## CoNiAl₂ in I4/mmm, no. 139, (100) surface, film thickness 8.1 Å
DFT (PBE) results
DOS near E_F (about ±0.2 eV): 0.595 states/eV per atom
spin polarisation near the Fermi level: 3.42 %
largest on-site spin moment: 0.219 μB

## SrCu₂Ga in R3̄m, no. 166, (112̄0) surface, film thickness 4.2 Å
DFT (PBEsol) results
DOS near E_F (about ±0.2 eV): 0.834 states/eV per atom

## WMo3 in Cmme, (110) surface, 6.5 Å film
DFT (PBE) results
DOS near E_F (about ±0.2 eV): 1.080 states/eV per atom

## ZrPtSi₂ in Pmn2₁, no. 31, (100) surface, film thickness 4.1 Å
DFT (PBEsol) results
DOS near E_F (about ±0.2 eV): 0.457 states/eV per atom

## rock-salt indium nitride in Fm3̄m, no. 225, (001) surface, film thickness 7.0 Å
r2SCAN meta-GGA results
DOS near E_F (about ±0.2 eV): 0.054 states/eV per atom

## LaY in P3m1, no. 156, (112̄0) surface, film thickness 5.5 Å
DFT (PBE) results
DOS near E_F (about ±0.2 eV): 2.368 states/eV per atom

## HgIn in R-3m, (11-20) surface, 11.1 Å film
PBE+D3 results
DOS near E_F (about ±0.2 eV): 0.493 states/eV per atom

## WIrO₄ in Cmmm, no. 65
WC results
DOS near E_F (about ±0.2 eV): 0.292 states/eV per atom

## NbW₂ in Fmmm, no. 69
DFT-LDA results
DOS near E_F (about ±0.2 eV): 0.463 states/eV per atom
mean Fermi speed: 7.859 10⁵ m/s

## PtCu2 in I4/mmm
r2SCAN meta-GGA results
DOS near E_F (about ±0.2 eV): 0.343 states/eV per atom
mean Fermi speed: 8.591 10⁵ m/s

## iridium ditelluride (IrTe₂) in P3̄m1, no. 164, (101̄0) surface, film thickness 13.6 Å
optB88-vdW results
DOS near E_F (about ±0.2 eV): 0.743 states/eV per atom

## Ti₂CN in R3̄m, no. 166, (112̄0) surface, film thickness 4.5 Å
DFT (PBEsol) results
DOS near E_F (about ±0.2 eV): 0.424 states/eV per atom

## ordered InP₀.₅Sb₀.₅ in P3m1, no. 156
PW91 results
DOS near E_F (about ±0.2 eV): 0.046 states/eV per atom

## Mn₃Sn in P6₃/mmc, no. 194
r2SCAN meta-GGA results
remark: doubtful
DOS near E_F (about ±0.2 eV): 0.924 states/eV per atom
spin polarisation near the Fermi level: -16.71 %

## silver (Ag)
DFT (PBEsol) results
DOS near E_F (about ±0.2 eV): 0.275 states/eV per atom
mean Fermi speed: 13.86 10⁵ m/s

## FeB-type hafnium monosilicide in Pnma, no. 62, (100) surface, film thickness 6.8 Å
rev-vdW-DF2 results
remark: doubtful
DOS near E_F (about ±0.2 eV): 0.525 states/eV per atom

## antifluorite Be2B in Fm-3m, (111) surface, 10.6 Å film
r2SCAN meta-GGA results
DOS near E_F (about ±0.2 eV): 0.293 states/eV per atom

## Ta₂NbC₃ in Immm, no. 71, (010) surface, film thickness 4.5 Å
DFT (PBE) results
DOS near E_F (about ±0.2 eV): 0.370 states/eV per atom

## palladium (Pd), slab model of the (111) surface, ~13 Å thick, outermost Pd replaced by Au
DFT (PBE) results
DOS near E_F (about ±0.2 eV): 1.333 states/eV per atom

## cobalt disilicide (CoSi₂), slab model of the (111) surface, ~12 Å thick, outermost Si replaced by W
DFT (PBE) results
DOS near E_F (about ±0.2 eV): 0.497 states/eV per atom
spin polarisation near the Fermi level: 37.35 %

## TiFe₃Co₂ in Cmmm, no. 65, (100) surface, film thickness 8.0 Å
DFT (PBEsol) results
remark: doubtful
DOS near E_F (about ±0.2 eV): 0.917 states/eV per atom
spin polarisation near the Fermi level: -45.38 %
largest on-site spin moment: 2.694 μB

## cupric oxide (CuO) in P4₂/mmc, no. 131, (101) surface, film thickness 10.1 Å
DFT (PBEsol) results
DOS near E_F (about ±0.2 eV): 0.593 states/eV per atom

## Ta₂BP in R3̄m, no. 166, (112̄0) surface, film thickness 10.0 Å
r2SCAN+rVV10 results
DOS near E_F (about ±0.2 eV): 0.314 states/eV per atom

## ordered Sn₀.₆Ge₀.₄ in P4/mbm, no. 127, (100) surface, film thickness 8.0 Å
WC results
DOS near E_F (about ±0.2 eV): 0.433 states/eV per atom

## rock-salt ScS in Fm-3m, (110) surface, 7.3 Å film
DFT (PBEsol) results
DOS near E_F (about ±0.2 eV): 0.549 states/eV per atom

## alpha-ZrSi in Pnma
r2SCAN meta-GGA results
DOS near E_F (about ±0.2 eV): 0.249 states/eV per atom

## PbSnSb₂ in R3m, no. 160, (112̄0) surface, film thickness 4.1 Å
DFT (PBE) results
remark: doubtful
DOS near E_F (about ±0.2 eV): 0.633 states/eV per atom

## ZrLiSiAs in P4/nmm, no. 129
DFT (PBEsol) results
DOS near E_F (about ±0.2 eV): 0.195 states/eV per atom

## Si₅CGe₄ in R3m, no. 160, (112̄0) surface, film thickness 5.6 Å
DFT (PBEsol) results
DOS near E_F (about ±0.2 eV): 0.324 states/eV per atom

## Au2InGa2 in P63/mmc
DFT (PBEsol) results
DOS near E_F (about ±0.2 eV): 0.341 states/eV per atom

## ordered TiSi₀.₅Ge₀.₅ in C2/m, no. 12, (100) surface, film thickness 8.7 Å
SCAN results
DOS near E_F (about ±0.2 eV): 0.649 states/eV per atom

## ordered Hf₀.₅Zr₀.₅N in R3̄m, no. 166
DFT (PBEsol) results
DOS near E_F (about ±0.2 eV): 0.314 states/eV per atom
mean Fermi speed: 8.379 10⁵ m/s